DFT results

With transition-state theory on optB88-vdW//r2SCAN+rVV10, we obtain for the reaction Mo(cht)(CO)3 → C10H7MoO3* + H* (by C-H scission, on the surface's metal atoms; Mo(cht)(CO)3 = tricarbonyl(cycloheptatriene)molybdenum) at a full inhibitor layer of acetylacetone (enol) (bound by Hacac → C5H7O2* + ½ H2; 3.4 per nm²), less one molecule per cell, on clean TiN(100) (cell footprint 1.78 nm², gas pressure set to 10 Pa) (remark: not checked against measurements; a product has no bond to the surface, and might desorb; an unconfirmed saddle; assumes that the H is carried off; with estimated vibrations) a log10 of the site-normalized net reaction rate in s⁻¹ at 150 °C, with competing channels neglected of -20.6, a log10 of the site-normalized net reaction rate in s⁻¹ at 250 °C, with competing channels neglected of -17.3 and a log10 of the site-normalized net reaction rate in s⁻¹ at 350 °C, with competing channels neglected of -15.0.

Calculations on the reaction O-H* + ZrCl4 → O-ZrCl3* + HCl at a full inhibitor layer of butanethiol (bound by BuSH + OH* → C4H9S* + H2O; 3.3 per nm²) on amorphous HfO2 with 6.7 OH per nm² (1.19 nm² cell, gas at 10 Pa) with transition-state theory on HSE06-D3(BJ)//r2SCAN+rVV10 (remark: not checked against measurements; from a constrained structure, not a true saddle; one patch of a glass that a learned potential made; the separated products may be too high; with estimated vibrations) yield a log10 of the site-normalized net reaction rate in s⁻¹ at 150 °C, with competing channels neglected of 3.2, a log10 of the site-normalized net reaction rate in s⁻¹ at 250 °C, with competing channels neglected of 4.1 and a log10 of the site-normalized net reaction rate in s⁻¹ at 350 °C, with competing channels neglected of 4.1.